r²SCAN+rVV10 predicts that a free-standing (110) film of 6 cation layers cut from monoclinic (P21/c) ZrO2 (bare) (remark: not checked against measurements) has a mean cation q_Bader (cation layer 1 from the surface, two-face average) of 2.59 e, a mean cation q_Bader (cation layer 2 from the surface, two-face average) of 2.65 e and a mean cation q_Bader (cation layer 3 from the surface, two-face average) of 2.66 e.
r²SCAN+rVV10 predicts that a free-standing (101) film of 3 cation layers cut from tetragonal (P42/nmc) HfO2 (indexed on a 3.6 × 3.6 × 5.2 Å cell, in-plane lattice relaxed, with areas as cut, bare) (remark: not checked against measurements; the film left that phase as it relaxed, and what it became depends on the search) has a mean cation q_Bader (cation layer 1 from the surface, two-face average) of 2.68 e and a mean cation q_Bader (cation layer 2 from the surface, two-face average) of 2.69 e.
r²SCAN+rVV10 predicts that a vacuum-separated Hf₀.₅Zr₀.₅O₂ (110) slab containing 6 cation planes and constructed from the tetragonal structure (space group P42/nmc) (indexing cell 3.6 × 3.6 × 5.2 Å, alternate-plane Hf/Zr order, substitution per face: 2 × (2 F for one O) per 26 Å²) (remark: not checked against measurements; it may have no barrier to the lower form; only metastable) has a mean cation q_Bader (cation layer 1 from the surface, two-face average) of 2.77 e, a mean cation q_Bader (cation layer 2 from the surface, two-face average) of 2.68 e and a mean cation q_Bader (cation layer 3 from the surface, two-face average) of 2.68 e.